Simulation summary

We ran DFT-r2SCAN on ilmenite LN and found that its depth of the electron polaron state below the conduction band minimum is 2.10 eV, its E_ST (electron) is 0.84 eV and its self-trapping energy of a metal- or metalloid-centered electron polaron is 0.84 eV.

We ran DFT-r2SCAN on RbNbSBr4 [C2, #5] and found that its depth of the electron polaron state below the conduction band minimum is 0.62 eV, its E_ST (electron) is 0.18 eV and its self-trapping energy of a metal- or metalloid-centered electron polaron is 0.18 eV.

We ran DFT-r2SCAN on hexagonal zinc metatitanate and found that its depth of the electron polaron state below the conduction band minimum is 1.31 eV and its E_ST (electron) is 0.50 eV.

We ran DFT-r2SCAN on SrZrTeO6 [P312, #149] and found that its depth of the electron polaron state below the conduction band minimum is 1.92 eV, its E_ST (electron) is 0.47 eV and its depth of the self-trapped electron level on Zr is 0.00 eV.